- Ho2 Ir2 Si1 (C2/c): r2SCAN meta-GGA r2SCAN superconducting gap anisotropy on the Fermi surface 44 %, r2SCAN superconducting coherence length in the clean limit 67 nm, clean-limit London penetration depth (r2SCAN) 87 nm, λ⟨ω²⟩ (r2SCAN) 152 meV², logarithmic average phonon frequency ω_log in r2SCAN 10.3 meV
- Hf3 N4 Sc2 (P-3m1): r2SCAN meta-GGA r2SCAN superconducting gap anisotropy on the Fermi surface 71 %, r2SCAN superconducting coherence length in the clean limit 321 nm, clean-limit London penetration depth (r2SCAN) 79 nm, λ⟨ω²⟩ (r2SCAN) 581 meV², logarithmic average phonon frequency ω_log in r2SCAN 23.2 meV
- Pb1 S1 Sc3 (Cmcm): r2SCAN meta-GGA r2SCAN superconducting gap anisotropy on the Fermi surface 89 %, r2SCAN superconducting coherence length in the clean limit 177 nm, clean-limit London penetration depth (r2SCAN) 85 nm, λ⟨ω²⟩ (r2SCAN) 164 meV², logarithmic average phonon frequency ω_log in r2SCAN 11.4 meV, depairing current density Jd of the defect-free crystal 7.97 MA/cm²
- Hf2 N3 Zr2 (C2/m): r2SCAN meta-GGA r2SCAN superconducting gap anisotropy on the Fermi surface 43 %, intrinsic coherence length ξ0 233 nm, clean-limit London penetration depth (r2SCAN) 59 nm, λ⟨ω²⟩ (r2SCAN) 694 meV², logarithmic average phonon frequency ω_log in r2SCAN 25.6 meV
- Ga1 Ni1 Tb1 (Pnma): r2SCAN meta-GGA r2SCAN superconducting gap anisotropy on the Fermi surface 45 %, r2SCAN superconducting coherence length in the clean limit 237 nm, clean-limit London penetration depth (r2SCAN) 72 nm, λ⟨ω²⟩ (r2SCAN) 95 meV², logarithmically averaged phonon energy ħω_log 9.6 meV
- Ac1 Ge3 (P63/mmc): r2SCAN meta-GGA r2SCAN superconducting gap anisotropy on the Fermi surface 30 %, r2SCAN superconducting coherence length in the clean limit 150 nm, London penetration depth λL in the clean limit 45 nm, λ⟨ω²⟩ (r2SCAN) 135 meV², logarithmic average phonon frequency ω_log in r2SCAN 11.1 meV
- Rh1 Si1 Y2 (Amm2): r2SCAN meta-GGA r2SCAN superconducting gap anisotropy on the Fermi surface 51 %, r2SCAN superconducting coherence length in the clean limit 250 nm, clean-limit London penetration depth (r2SCAN) 84 nm, λ⟨ω²⟩ (r2SCAN) 131 meV², logarithmic average phonon frequency ω_log in r2SCAN 11.4 meV
- O1 Ti5 (C2/c): r2SCAN meta-GGA r2SCAN superconducting gap anisotropy on the Fermi surface 93 %, r2SCAN superconducting coherence length in the clean limit 183 nm, clean-limit London penetration depth (r2SCAN) 120 nm, λ⟨ω²⟩ (r2SCAN) 271 meV², logarithmic average phonon frequency ω_log in r2SCAN 18.0 meV